First-principles data

Q: What does HSE06 on r²SCAN geometries give for an H atom (of a hydroxyl; nearest O at 0.977 and 1.93 Å; its O has Zn at 2.00 Å (which has 4 O), Ga at 2.17 Å (5 O), In at 2.17 Å (5 O)) at interstitial H (charge -1; as a hydroxyl; nearest metals Zn at 2.3 Å, In at 2.6 Å, In at 2.7 Å, In at 2.8 Å and Ga at 2.9 Å) in amorphous InGaZnO4 of low density (4.75 g/cm³) (remark: such values missed their lab check, which had only other elements; a learned potential made the glass; metals trap two of the electrons, and in HSE06 such forms are almost never as stable as charge +1; includes a lasting rearrangement of the glass)?
A: The quadrupole coupling C_Q of ²H is 0.256 MHz and the field-gradient asymmetry η is 0.04.